Simulation summary

r²SCAN+rVV10 shifted to the HSE06 gap predicts that ordered Cs₀.₅Rb₁.₅Se [Pmc2₁] has a RI at 589 nm (along a) of 2.02, an index of refraction for b-polarized light (589 nm) of 2.05 and a c-axis refractive index at 589 nm of 2.04.
HSE06 gives Ca1 Mn3 O12 Sr3 Ti1 [Pma2] a computed bandgap energy of 1.91 eV.
r²SCAN+U+rVV10 predicts that Cs2CrCl4 [I4/mmm] has a CIELAB lightness L* of 27, a CIE a* of -3, a CIELAB b* (+ yellow, − blue) of -6 and a C*_ab of 7.
r2SCAN predicts that BaRu2Ge2 [I4/mmm] has a plasma energy of 2.85 eV, a v_F,rms of 4.30 ×10⁵ m/s, a ρ_0λ product of 27.5 ×10⁻¹⁶ Ω m², a minimum plasma energy ħω_p of 2.52 eV, an ω_p,max of 3.00 eV and a ρλ product along the best axis of 25.5 ×10⁻¹⁶ Ω m².
r2SCAN predicts that Mo6 S8 Sb1 [R3̄] has a resistivity–mean free path product along the worst axis of 67.9 ×10⁻¹⁶ Ω m².
r2SCAN gives Fe1 Sc2 Si2 [C2/m] a C11 of 203 GPa, a C12 of 68.4 GPa, a C13 of 47.7 GPa, a C22 of 215 GPa, a C23 of 61.9 GPa and a C33 of 220 GPa.
r2SCAN predicts that K1 Nb1 S2 [P6₃/mmc] has a Nb NQCC (absolute value) of 31.6 MHz, a highest-frequency Nb NQR line of 5.26 MHz, an EFG tensor eigenvalue V_zz for S of -2.11 ×10²¹ V/m², a η_Q(S) of 0.00, a S NQCC (absolute value) of 3.53 MHz and a highest-frequency S NQR line of 1.77 MHz.
r²SCAN+rVV10 predicts that Ba2 Pd2 Sb1 [C2/c] has a mean Ba Bader volume of 26.4 Å^3, a mean Pd Bader volume of 25.0 Å^3 and a mean Sb Bader volume of 32.6 Å^3.
r²SCAN+U gives Ba3 Co1 O9 Sb2 [P3̄m1] a mean Bader charge on barium atoms of 1.59 e, a mean Bader charge on cobalt atoms of 1.46 e, a mean Bader charge on antimony atoms of 3.01 e and a mean Bader charge on oxygen atoms of -1.36 e.
HSE06 predicts that Cl6 Cr1 K2 Li1 [P3̄m1] has a computed minimum direct energy gap of 4.18 eV.
r2SCAN predicts that Ag5 Cu2 La4 [P2/m] has a C_abs/V of a small sphere in water (400–700 nm) of 27 μm²/μm³ and a C_abs/V of a small sphere in water (700–1350 nm) of 5.8 μm²/μm³.
r²SCAN+rVV10 shifted to the HSE06 gap predicts that Ce1 Li1 Na1 Se3 [P2₁/m] has a static index of refraction (electronic only) of 2.65, an optical permittivity ε_opt of 7.03, a refractive index at a wavelength of 589 nm of 3.51, a Δn (long-wavelength limit) of 0.251, a double refraction for 589 nm light of 0.732 and a direct-transition absorption onset at α = 1 × 10⁴ cm⁻¹ of 1.93 eV.
r²SCAN+rVV10 gives Au1 Bi4 Rh1 [C2/c] an atomic volume of 26.2 Å3/atom.
r2SCAN gives Ag5 Al7 Y1 [Imm2] an atomic volume of 17.4 Å3/atom.
r²SCAN+rVV10 gives Pb2CdO2ICl [Cm] an atomic volume of 23.6 Å3/atom.
r2SCAN gives Ta5 W4 [I4/mmm] an EFG tensor eigenvalue V_zz for W of 3.09 ×10²¹ V/m² and a η_Q(W) of 0.90.